Ni2In (Fd-3m) by DFT-HSE06 (remark: doubtful: it includes the strain energy of another functional's geometry) -> relative energy E_rel (reference: P63/mmc structure) 76.98 meV atom⁻¹